When a (0001) slab of rhombohedral Ni3Sn4 (space group No. 166) (8.7 Å thick film) is calculated with DFT (LDA) (remark: doubtful: it includes the strain energy of another functional's geometry), the surface formation energy is 1.0 J/m².
When a (100) slab of tetragonal TbPd2Ge2 (space group No. 139) (8.4 Å thick film) is calculated with DFT (r2SCAN), the surface formation energy is 1.4 J/m².
We ran r2SCAN+rVV10 on a (010) slab of orthorhombic Nb2W2Mo (space group No. 42) (9.0 Å thick film) and found that its surface formation energy is 3.2 J/m².
When a (11-20) slab of hexagonal Ni3N (11.4 Å thick film) is calculated with PET-OMat-S (machine-learned potential), the surface formation energy is 1.8 J/m².
When the (110) surface of γ-CuI (space group F-43m) (10.5 Å film) is calculated with DFT (r2SCAN), the surface formation energy is 0.1 J/m².
When the (11-20) surface of MgHgI2 (space group R-3m) (8.2 Å film) is calculated with AM05 (remark: doubtful: it includes the strain energy of another functional's geometry), the surface formation energy is 0.1 J/m².
When the (100) surface of MoRh4Pt4 (space group I4/mmm) (4.1 Å film) is calculated with r2SCAN+SOC (remark: doubtful: it includes the strain energy of another functional's geometry), the surface formation energy is 2.4 J/m².
We ran DFT (r2SCAN) on a (010) slab of orthorhombic VRh5 (space group No. 65) (11.2 Å thick film) and found that its surface formation energy is 2.3 J/m².
When a (100) slab of tetragonal LaSnSe (space group No. 139) (4.2 Å thick film) is calculated with DFT (PBEsol), the surface formation energy is 0.8 J/m².
When the (110) surface of MgZnS2 (space group I-42d) (7.8 Å film) is calculated with DFT (PBEsol), the surface formation energy is 0.6 J/m².
When a (001) slab of orthorhombic Sc2SbS (space group No. 62) (6.5 Å thick film) is calculated with SCAN+rVV10 (remark: doubtful: it includes the strain energy of another functional's geometry), the surface formation energy is 1.6 J/m².
We ran r2SCAN+SOC on a (100) slab of orthorhombic Ba5RhAu2 (space group No. 55) (9.0 Å thick film) (remark: doubtful: it includes the strain energy of another functional's geometry) and found that its surface formation energy is 0.3 J/m².
When a (110) slab of tetragonal TaCu2Zn3 (space group No. 123) (4.0 Å thick film) is calculated with DFT (r2SCAN), the surface formation energy is 1.6 J/m².
When a (001) slab of monoclinic Au6In3Sb2 (space group No. 14) (9.8 Å thick film) is calculated with OFR2 (remark: doubtful: it includes the strain energy of another functional's geometry), the surface formation energy is 0.4 J/m².
We ran optB86b-vdW on a (100) slab of tetragonal WNi3 (space group No. 139) (3.5 Å thick film) (remark: doubtful: it includes the strain energy of another functional's geometry) and found that its surface formation energy is 3.0 J/m².
When a (110) slab of orthorhombic LaSO (space group No. 64) (10.7 Å thick film) is calculated with DFT (r2SCAN), the surface formation energy is 1.0 J/m².
When a (101) slab of tetragonal TiNi4Al5 (space group No. 123) (11.2 Å thick film) is calculated with MEAM (force field), the surface formation energy is 2.1 J/m².
When the (10-10) surface of PdAu3Cu2In3 (space group P-62m) (19.8 Å film) is calculated with DFT (PBEsol), the surface formation energy is 1.1 J/m².
When a (110) slab of monoclinic La3Ag4Sn2Ge2 (space group No. 12) (12.9 Å thick film) is calculated with r2SCAN+SOC (remark: doubtful: it includes the strain energy of another functional's geometry), the surface formation energy is 1.1 J/m².
We ran DFT (r2SCAN) on a (110) slab of orthorhombic CoPt3 (space group No. 47) (6.6 Å thick film) and found that its surface formation energy is 1.7 J/m².
We ran DFT (r2SCAN) on a (010) slab of monoclinic Cs2SrZn2Se4 (space group No. 12) (6.3 Å thick film) and found that its surface formation energy is 0.5 J/m².
We ran MACE-MPA-0 (machine-learned potential) on a (110) slab of cubic Ta2VFe (space group No. 225) (6.5 Å thick film) and found that its surface formation energy is 2.3 J/m².
When the (100) surface of TaGeSb (space group P4/nmm) (9.3 Å film) is calculated with DFT (LDA) (remark: doubtful: it includes the strain energy of another functional's geometry), the surface formation energy is 1.8 J/m².
When a (110) slab of tetragonal V5W4Cr (space group No. 123) (6.4 Å thick film) is calculated with hybrid DFT (HSE06) (remark: doubtful: it includes the strain energy of another functional's geometry), the surface formation energy is 3.4 J/m².